compound  symmetry  theory  remark  theoretical E<sub>gap</sub> [eV]
Fe2P2O7  C2/m  HSE  doubtful: the run may have ended in a false, metastable or unconverged electronic or spin state  0.89